tetragonal CaPb (P4/mmm) / DFT (PBE) / density of electronic states g(E) within roughly 0.4 eV on either side of the Fermi level 0.487 states/eV per atom
gamma titanium aluminide / LAK / density of electronic states g(E) within roughly 0.4 eV on either side of the Fermi level 0.772 states/eV per atom